DFT results

Crystal & Space group & Case & Theory & Remark & Result & experimental value \\
\hline
AlGa2As3 & Cm & - & PET-OMat-S (machine-learned potential) & - & shear modulus (Hill average) 39.33 GPa; Young's modulus (Hill average) 97.37 GPa; highest zone-centre vibration of the computed cell 343.6 cm⁻¹; energy relative to the Imm2 order -0.279 meV/atom & - \\
cubic TiBaO3 & - & - & r2SCAN meta-GGA & - & shear modulus (Hill average) 120.2 GPa; Young's modulus (Hill average) 295.9 GPa; elastic constant C11 321.6 GPa; elastic constant C12 113.8 GPa; elastic constant C44 132.5 GPa & Young's modulus = 120 GPa (cubic, ceramic, above Tc), C11 = 214 GPa (cubic), C12 = 140 GPa (cubic), C44 = 119 GPa (cubic); TiBaO3 (tetragonal, P4mm): shear modulus = 67 GPa (polycrystal, 293 K) \\
WZ AlAs & - & - & GFN1-xTB (tight binding) & - & shear modulus (Hill average) 27.41 GPa; Young's modulus (Hill average) 72.37 GPa; energy relative to the zinc blende structure 0.03 meV/atom & AlAs (F-43m): shear modulus = 44 GPa, Young's modulus = 116 GPa \\
AlInZr2N4 & Cmmm & - & PET-OMat-S (machine-learned potential) & - & shear modulus (Hill average) 73.95 GPa; Young's modulus (Hill average) 196.3 GPa & - \\
Zr3Ge3N8 & R3 & - & PET-MAD-S 1.6 (machine-learned potential) & - & shear modulus (Hill average) 71.38 GPa; Young's modulus (Hill average) 179.4 GPa; elastic constant C11 222.1 GPa; elastic constant C12 68.98 GPa; elastic constant C13 61.40 GPa; elastic constant C33 280.7 GPa & - \\
YNaF4 & R-3m & in the unit cell of NaInF4 & DFT-LDA & - & shear modulus (Hill average) 44.41 GPa; Young's modulus (Hill average) 115.0 GPa; elastic constant C11 189.2 GPa; elastic constant C12 74.22 GPa; elastic constant C13 60.56 GPa & - \\
NiPdGeSi & Pm & - & SevenNet-0 (machine-learned potential) & - & shear modulus (Hill average) 33.12 GPa; Young's modulus (Hill average) 92.49 GPa & - \\
NiNa2F6 & Fm-3m & - & PET-OMat-S (machine-learned potential) & - & shear modulus (Hill average) 12.61 GPa; Young's modulus (Hill average) 33.08 GPa; elastic constant C11 42.79 GPa; elastic constant C12 22.59 GPa; elastic constant C44 14.63 GPa; Poisson's ratio (Hill average) 0.312 & - \\
VSrAs2 & P2_1/c & - & PET-OMat-S (machine-learned potential) & - & shear modulus (Hill average) 8.84 GPa; Young's modulus (Hill average) 24.55 GPa; Poisson's ratio (Hill average) 0.389; longitudinal speed of sound in a polycrystal 3.333 km/s; transverse speed of sound in a polycrystal 1.421 km/s; elastic Debye temperature 158.7 K & - \\
InScN2 & C2/m & - & SevenNet-l3i5+D3(BJ) (machine-learned potential) & - & shear modulus (Hill average) 99.55 GPa; Young's modulus (Hill average) 254.6 GPa; Poisson's ratio (Hill average) 0.279; longitudinal speed of sound in a polycrystal 7.071 km/s; transverse speed of sound in a polycrystal 3.917 km/s; elastic Debye temperature 567.2 K & - \\
Ti2ZrHf2N5 & R3m & - & PET-OMat-S (machine-learned potential) & - & shear modulus (Hill average) 144.5 GPa; Young's modulus (Hill average) 363.9 GPa; elastic constant C11 433.0 GPa; elastic constant C12 147.6 GPa; elastic constant C13 173.0 GPa; elastic constant C33 412.1 GPa & - \\
TiPbO3 & Pm-3m & in the unit cell of BaTiO3 & PET-MAD-S 1.6 (machine-learned potential) & - & shear modulus (Hill average) 83.27 GPa; Young's modulus (Hill average) 211.6 GPa; elastic constant C11 246.0 GPa; elastic constant C12 107.3 GPa; elastic constant C44 94.08 GPa; Poisson's ratio (Hill average) 0.270 & unstrained TiPbO3 (P4mm): Young's modulus = 81 GPa (298 K); unstrained TiPbO3 (cubic paraelectric, Pm-3m): C11 = 234 GPa (783 K), C44 = 62 GPa (783 K); unstrained TiPbO3 (tetragonal perovskite, P4mm): Poisson's ratio = 0.2 \\
In2AlAs3 & P3m1 & - & GGA-PBE & doubtful & shear modulus (Hill average) 27.22 GPa; Young's modulus (Hill average) 69.16 GPa; elastic constant C11 91.26 GPa; elastic constant C12 36.31 GPa; elastic constant C13 24.58 GPa; elastic constant C33 98.74 GPa & - \\
NiRu2PtSi4 & Pm & - & PET-OMat-S (machine-learned potential) & - & shear modulus (Hill average) 98.15 GPa; Young's modulus (Hill average) 251.9 GPa & - \\
GaIn3P4 & P-43m & in the unit cell of In3GaAs4 & GGA-PBEsol & - & shear modulus (Hill average) 32.28 GPa; Young's modulus (Hill average) 76.42 GPa; elastic constant C11 72.59 GPa; elastic constant C12 24.12 GPa; elastic constant C44 39.10 GPa; Poisson's ratio (Hill average) 0.184 & - \\
Ba2SrZr3O9 & P-3m1 & - & SevenNet-l3i5 (machine-learned potential) & - & shear modulus (Hill average) 85.39 GPa; Young's modulus (Hill average) 215.4 GPa; Poisson's ratio (Hill average) 0.261; longitudinal speed of sound in a polycrystal 6.819 km/s; transverse speed of sound in a polycrystal 3.877 km/s; elastic Debye temperature 518.0 K & - \\
Mo2Cr2CN3 & P-3m1 & - & MACE-MPA-0 (machine-learned potential) & - & shear modulus (Hill average) 171.5 GPa; Young's modulus (Hill average) 448.4 GPa; highest zone-centre vibration of the computed cell 657.4 cm⁻¹; energy relative to the P3m1 order -1.889 meV/atom & - \\
L10 PtNi & P4/mmm & - & EAM (force field) & - & shear modulus (Hill average) 57.15 GPa; Young's modulus (Hill average) 157.5 GPa; elastic constant C11 301.1 GPa; elastic constant C12 155.0 GPa; elastic constant C13 195.6 GPa; elastic constant C33 239.7 GPa & - \\
Sn3Ge3As8 & R-3m & - & MACE-MPA-0 (machine-learned potential) & - & shear modulus (Hill average) 10.53 GPa; Young's modulus (Hill average) 29.62 GPa; elastic constant C11 70.72 GPa; elastic constant C12 46.87 GPa; elastic constant C13 42.14 GPa; elastic constant C33 74.06 GPa & - \\
GaAlP2 & P3m1 & on the lattice of GaAlAs2 & DFT-LDA & - & shear modulus (Hill average) 47.00 GPa; Young's modulus (Hill average) 108.5 GPa; elastic constant C11 120.4 GPa; elastic constant C12 23.51 GPa; elastic constant C13 12.06 GPa & - \\
AlCu2ScO4 & P-3m1 & - & MACE-MPA-0 (machine-learned potential) & - & shear modulus (Hill average) 49.47 GPa; Young's modulus (Hill average) 132.3 GPa; elastic constant C11 196.4 GPa; elastic constant C12 74.97 GPa; elastic constant C13 87.50 GPa; elastic constant C33 387.3 GPa & - \\
PbGe3 & P-4m2 & in the unit cell of SnGe3 & r2SCAN+rVV10 & - & shear modulus (Hill average) 33.52 GPa; Young's modulus (Hill average) 86.61 GPa; elastic constant C11 118.7 GPa; elastic constant C12 36.50 GPa; elastic constant C13 53.08 GPa; elastic constant C33 102.0 GPa & - \\
Mn3HgS2Te2 & P3m1 & - & PET-OMat-S (machine-learned potential) & - & shear modulus (Hill average) 11.98 GPa; Young's modulus (Hill average) 32.71 GPa; elastic constant C11 55.46 GPa; elastic constant C12 30.49 GPa; elastic constant C13 32.07 GPa; elastic constant C33 66.33 GPa & - \\
NbTa2C3 & Immm & - & PET-OMAD-S (machine-learned potential) & - & shear modulus (Hill average) 148.8 GPa; Young's modulus (Hill average) 382.5 GPa; Poisson's ratio (Hill average) 0.285; longitudinal speed of sound in a polycrystal 6.327 km/s; transverse speed of sound in a polycrystal 3.467 km/s; elastic Debye temperature 517.9 K & - \\